Simulation summary

acid-promoted In-O bond hydrolysis of In(OH)2(H2O)-OSi(OH)3 by H3O⁺ in aqueous solution (cluster model of In silicate), hydrolysis in 1 M etchant with 3 extra explicit solvent waters by ωB97M-V/SMD//B3LYP-D4 (remark: this method missed its lab check; includes the metal's uptake of water; the metal may hold too few waters; forms with a further bridge, which can be much lower, were left out) -> Gibbs free energy of the product complex relative to the separated reactants at 25 °C -44.7 kJ mol⁻¹
a-InGaZnO (In:Ga:Zn = 4:1:1), Ga atom (bonded to 4 O; 3.94 Å from the defect) at an O vacancy (charge 0; the missing O was bonded to 4 In; nearest metals In at 1.6 Å, In at 1.9 Å, In at 2.0 Å, In at 2.7 Å and In at 3.6 Å) by DFT-r2SCAN (remark: such values missed their lab check; a learned potential made the glass) -> ⁷¹Ga QCC (C_Q) 20.5 MHz, quadrupole asymmetry parameter η 0.76
wurtzite GaN [P63mc], As on N's site next to As on N's site, charge +1, spin 1/2, about Cs symmetry, nucleus: Ga with 3 N at 1.92 to 1.93 Å and 1 As at 2.28 Å, 2.28 Å from the atom with the most spin, mean of 2 alike by DFT-HSE06 (remark: the isotropic part lacks core polarization) -> smallest-magnitude principal value of the ⁶⁹Ga hyperfine tensor -24.3 MHz, ⁶⁹Ga A-tensor eigenvalue of intermediate magnitude -25.8 MHz, largest-magnitude principal value of the ⁶⁹Ga hyperfine tensor -28.6 MHz
fluorine incorporated in place of oxygen in an amorphous In-Ga-O network (In-to-Ga ratio of 1 to 2), at the position of a host O atom formerly bound to Ga (1.87 Å), Ga (1.88 Å) and Ga (2.04 Å) by DFT-HSE06 (remark: a learned potential made the glass; not checked against measurements; one site in one model; includes a lasting rearrangement of the glass) -> Fermi level, counted upwards from the conduction band minimum, at which the ion takes two electrons and parts into a neutral O vacancy and a distant ion (charge +1) 0.68 eV
monoclinic ZrO2, chromium replacing zirconium, charge -2, spin 2, about C1 symmetry, nucleus: Zr with 7 O at 2.05 to 2.32 Å, 3.52 Å from the atom with the most spin by PBEsol on HSE06 geometries (remark: hardly checked against measurements for such a metal; the isotropic part lacks core polarization) -> b(⁹¹Zr) (axial hf coupling, A∥ = a + 2b) -0.20 MHz
tetragonal (P42/nmc) ZrO2 with La on 12.5% of the cation sites and compensating vacancies on 3.12% of the O sites, clamped to the polar phase's (001) plane at -2% biaxial strain, in its own lowest orientation, one quasi-random Zr28La4O62 cell by HSE06 on r²SCAN+rVV10 geometries (remark: the same calculation in r2SCAN+rVV10 missed its lab check) -> energy relative to the monoclinic film -42.5 meV per formula unit
O3(ads) → O2(ads) + O(ads) on Ir(111) at an O precoverage of 9.7 nm⁻², surface cell area 1.03 nm² by harmonic transition-state theory on RPBE//rev-vdW-DF2 (remark: the layer rearranges into a higher form than its reference, and a lower one may exist; the search may have missed a lower arrangement of the layer; the barrier may be too low, as DFT didn't follow the whole path; any barrier to entering the layer is left out) -> log10(reaction probability per collision from the gas) at 300 °C, site blocking by the layer ignored -0.1
pristine Ru(0001), F atom (bonded to Ti, and to Ru of the surface; F-Ti 1.91 Å, F-surface Ru 2.13 Å) of intact adsorbed TiF4, areal coverage of 0.99 per square nanometer by PBEsol ΔSCF on r²SCAN+rVV10 geometries (remark: its lab check passed, but had no case like this) -> F 1s core-level binding energy relative to E_F (calibrated against one experimental peak) 684.15 eV
regular Si-Si bond with added 2 H near the interface of Si4O5N2 on Si(001), depth in a-Si4O5N2 = 0.1 Å, relative to interface 2 by TASK (remark: one site in one model; one charge is only metastable; the passivant doesn't stay bonded at the defect; the defect moves or rebonds away from this site; the same calculation in HSE06 missed its lab check) -> E(+2/0) − E_V, with E_V of Si -0.58 eV
aqueous species Sn(OH)–OSnOH, prior to attack on the bond marked by the dash by ωB97M-V/SMD//B3LYP-D4 -> Wiberg bond order (WBO) of the tin–oxygen bond to the leaving group 0.79, IAO net charge q(Sn) of the central atom 1.14 e, IAO charge q(O) of the leaving atom -1.06 e, HOMO level -8.803 eV, lowest unoccupied MO energy (orbital may be spatially diffuse) 0.065 eV
a-InGaZnO (In:Ga:Zn = 2:1:3), Zn atom (bonded to 3 O; to 4 O without the defect; 2.43 Å from the defect) at interstitial H (charge -1; as a hydroxyl; nearest metals Zn at 2.1 Å, Zn at 2.3 Å, Zn at 2.4 Å, In at 2.5 Å and In at 2.7 Å) by DFT-r2SCAN (remark: such values missed their lab check; a learned potential made the glass; the structure isn't a minimum in HSE06; metals trap two of the electrons, and in HSE06 such forms are almost never as stable as charge +1; includes a lasting rearrangement of the glass) -> nuclear quadrupole coupling constant C_Q of ⁶⁷Zn -14.2 MHz, quadrupole asymmetry parameter η 0.51
β-Ga2O3, beryllium replacing gallium, charge 0, spin 1/2, on the Ga site with 4 O at a mean 1.84 Å, about Cs symmetry, nucleus: Ga with 4 O at 1.83 to 1.88 Å, 4.38 Å from the atom with the most spin by PBEsol on HSE06 geometries -> nuclear quadrupole coupling constant (NQCC) of gallium-69 17.0 MHz, N↑ − N↓ in the atom's Voronoi cell 0.000 electrons
Rh [Fm-3m], randomly distributed substitutional Ge on Rh sites, concentration of 2.9 per 100 host sites, no thermal vibrations, isotropic average by r²SCAN + Kubo-Greenwood on PBEsol geometries -> ρ_res 10.0 μΩ cm, residual resistivity per unit defect concentration 3.5 μΩ cm per % of sites
aqueous-phase Si–O bond rupture by OH⁻ in a strained SiO2 model (Si(OH)2-O unit of the Si(OH)2O(SiH2O) ring), +3 explicit H2O, 1 M etchant, associative route, 2nd alternative to the lowest route found by ωB97M-V/SMD//B3LYP-D4 (remark: this method missed its lab check) -> Δ‡G at 25 °C (greatest increase from the reactants or any preceding local minimum) 42.3 kJ mol⁻¹
AlN, pair made of interstitial hydrogen and germanium replacing aluminum, charge 0, Cs symmetry, local vibrational mode: the 3rd highest of 3 by DFT-r2SCAN -> harmonic wavenumber 1372 cm-1, harmonic vibrational frequency of the deuterated defect (H → D) 1003 cm-1
hydroxylated m-HfO2(-111) with 2.3 terminal OH, 2.3 bridging OH and 2.3 H2O per nm², C atom (in C5HF6O2; bonded to H and 2 C) of reacted hexafluoroacetylacetone (enol) (split into C5HF6O2 (on Hf) and H (on O)), areal coverage of 0.76 per square nanometer by PBEsol ΔSCF on r²SCAN+rVV10 geometries (remark: not checked against measurements; other products may be lower) -> ΔE_B(C 1s) relative to C bound to H and 2 C in gaseous H(hfac) -2.03 eV
2-atom Cu cluster adsorbed on Si(111) whose top Si atoms each carry one CH3, most stable cluster geometry obtained, surface reaction not included by rev-vdW-DF2 (remark: the same calculation in r2SCAN+rVV10 missed its lab check; an atom lies within the surface; may include a change of the surface itself; the lowest form lies wholly beneath the top layer; a much lower form may have been missed; the flat form isn't level) -> island binding energy per atom with respect to well-separated adatoms (> 0 if bound) 0.03 eV, energy to remove one atom from the cluster as an isolated adatom 0.07 eV, formation energy per atom with respect to bulk metal 1.83 eV, mean adsorption energy per atom relative to free atoms (positive = exothermic) 1.76 eV
W2C [P-31m], iron replacing carbon, lowest-energy inequivalent site by PBEsol on r²SCAN geometries (remark: not checked against measurements) -> solution energy of Fe relative to bulk Fe and diamond 3.51 eV
polar Pca2₁ phase of HfO2 with 12.5 cat.% Ho and compensating vacancies on 3.12% of O sites, cell and ions relaxed to zero stress, single Hf28Ho4O62 SQS cell by DFT-r2SCAN (remark: not checked against measurements) -> a lattice parameter 5.262 Å, unit-cell parameter b 5.068 Å, c-axis lattice constant 5.122 Å
clean Si(001) 2×1 surface terminated by two atomic layers of Ge, reaction SiH3CH3(g) → SiH2CH3* + H* (dissociative adsorption) at the two atoms of one dimer (bare Ge and bare Ge), 2.36 nm² surface cell by r²SCAN+rVV10 -> zero-point energy correction to the activation energy from the adsorbed state -0.04 eV, ZPE contribution to the saddle-point energy relative to the separated reactants -0.02 eV, zero-point energy correction to the adsorption energy before reaction 0.02 eV, ΔZPE of reaction (separated reactants → product) 0.02 eV
Zn2SnO4 (P4122) with Ga on 6.25% of the Zn sites (1.5×10²¹ cm⁻³), periodic array of neutral dopants, site beside 6 O, at the undoped r2SCAN lattice, site symmetry 2, no spin-orbit coupling by LAK on r²SCAN geometries (remark: the same calculation in HSE06 missed its lab check; another form is close in energy, and other methods may prefer it) -> computed band gap change of the undoped host at the same electron concentration in a jellium background -0.008 eV, increase in the optical gap ΔE_g,opt (undoped host, equal electron density in jellium) 1.353 eV, Drude effective mass of the pure host with as many conduction electrons on a homogeneous positive background 0.465 m_e, unscreened plasma frequency of the undoped host with the same number of electrons in a jellium background 2.14 eV
amorphous In-Ga oxide (In:Ga = 3:1), O atom (bonded to 2 In and 1 Ga; 2.64 Å from the defect) at an O vacancy holding two H (charge +2; as one H on metal and a hydroxyl; the missing O was bonded to 3 In and 1 Ga; nearest metals Ga at 2.0 Å, In at 2.1 Å, In at 2.2 Å, In at 2.4 Å and In at 3.6 Å) by LAK on r²SCAN geometries (remark: such values missed their lab check; a learned potential made the glass) -> NQCC C_Q for ¹⁷O 4.88 MHz
amorphous In-Ga-Zn oxide (In:Ga:Zn = 1:1:4), Zn atom (bonded to 4 O; 3.12 Å from the defect) at an O vacancy with one H 3.0 Å away (charge -1; as H on metal; the missing O was bonded to 1 In and 2 Zn; the metals nearest to the vacant site are In at 1.5 Å, Zn at 1.7 Å, Zn at 2.6 Å, Ga at 3.1 Å and Zn at 3.1 Å) by DFT-r2SCAN (remark: such values missed their lab check; a learned potential made the glass; metals trap two of the electrons, and in HSE06 such forms are almost never as stable as charge +1) -> nuclear quadrupole coupling constant C_Q of ⁶⁷Zn 22.6 MHz, quadrupole asymmetry parameter η 0.57
tetragonal SrTiO3 [I4/mcm], Al on Ti's site next to a vacancy of O, charge +2, spin 1/2, on the O site with 4 Sr and 2 Ti at a mean 2.49 Å, about C1 symmetry, nucleus: Al with 5 O at 1.78 to 1.85 Å, part of the defect, 1.84 Å from the atom with the most spin by DFT-HSE06 (remark: some of the distortion may be the host's own; the isotropic part lacks core polarization) -> ²⁷Al isotropic hyperfine coupling constant -31.0 MHz, ²⁷Al anisotropic hyperfine constant b (A∥ = a + 2b) -0.76 MHz
CH3C(CH3)NCHCH2 on the Al-terminated (10-11) surface of Ni2Al3 by detailed balance with unit sticking on optB88-vdW//rev-vdW-DF2 (remark: the same calculation in rev-vdW-DF2 missed its lab check on binding energies) -> log10 k_des(200 °C) in s⁻¹ -10.8, log10 k_des(300 °C) in s⁻¹ -5.4, log10 k_des(400 °C) in s⁻¹ -1.6
the gas-phase ion-pair formation e⁻ + InCl2(NEtMe) → InCl2⁻ + NEtMe⁺ (rearranged) + e⁻ by CCSD(T)//ωB97X-D3(BJ) (remark: not checked against measurements) -> 0 K thermochemical threshold energy 4.35 eV
the intermediate in the aqueous cleavage of the Ti-O bond of TiF3-OSi(OH)3 (a cluster model of a silicate of Ti) by F⁻, 3 further explicit waters, etchant at 1 mol/L, a path on which the metal first binds the new group; at this point: with the bond whole and a new group other than water on the metal by ωB97M-V/SMD//B3LYP-D4 -> Wiberg bond order (WBO) of the titanium–oxygen bond to the leaving group 0.18, IAO net charge q(Ti) of the central atom 1.61 e, IAO charge q(O) of the leaving atom -0.89 e
rutile GeO2 [P42/mnm], Hg on Ge's site, in its lowest form at each charge by DFT-HSE06 (remark: the supercell may bias an open shell's anisotropy; not checked against measurements) -> (0/-1) charge transition level above the VBM at -1.5% hydrostatic volume change 1.783 eV, (0/-1) charge transition level above the VBM at +1.5% hydrostatic volume change 1.546 eV, ε(0/-1) − E_VBM at +2% biaxial (001) strain 1.350 eV, (0/-1) charge transition level above the VBM at -1% strain under uniaxial stress along [100] 1.713 eV, (0/-1) charge transition level above the VBM at +1% strain under uniaxial stress along [100] 1.622 eV
IrSi [Pnma], hafnium replacing iridium by DFT-r2SCAN (remark: not checked against measurements) -> Hf impurity formation energy, referenced to bulk Hf and bulk Ir 0.39 eV
intermediate in the aqueous cleavage of the Si-O bond of Si(CH3)2(OH)-OSiH3 (a cluster model of a low-k organosilicate) by water (helped by NH3), 3 further explicit waters, etchant at 1 mol/L, associative path; at this point: adduct by ωB97M-V/SMD//B3LYP-D4 -> Wiberg bond order (WBO) of the silicon–oxygen bond to the leaving group 0.40, IAO net charge q(Si) of the central atom 1.65 e, IAO charge q(O) of the leaving atom -1.02 e
In in place of one Mo atom in the top plane of the Mo(111) surface by RPBE on rescaled rev-vdW-DF2 geometries (remark: the same calculation in rev-vdW-DF2 missed its lab check on pure metals) -> ΔE_sub (In from InH3(g) − 3/2 H2(g), Mo to Mo(s)) -2.87 eV, seg. energy (ref. like site at depth 5.2 Å, negative favors this site) -2.72 eV
amorphous InGaZnO4 with a surface OH density of 6.9 nm⁻², surface O atom (bonded to Ga, and to Zr of the adsorbate; 0.5 Å below the adsorbate-free surface's top heavy atom) beside the adsorbed product of the step O-Zr(NMe2)3* + H2O → O-Zr(NMe2)2(OH)* + HNMe2 (earlier: Zr(NMe2)4 binds at O-H and loses NMe2 as HNMe2), areal coverage of 0.86 per square nanometer by r²SCAN ΔSCF on r²SCAN+rVV10 geometries (remark: its lab check passed, but had no case like this; one small patch, and a learned potential made the glass; the surface is metastable, as it has a lower form; the product may have lower forms) -> O 1s binding energy (referenced to the vacuum level of the adsorbate-free surface, calibrated to one measured line) 535.03 eV, oxygen 1s core-electron binding energy shift (ΔCEBE) from the same level in the substrate 0.48 eV, O 1s initial-state shift vs. the substrate line 0.15 eV, final-state term of ΔE_B(O 1s) relative to the substrate peak 0.33 eV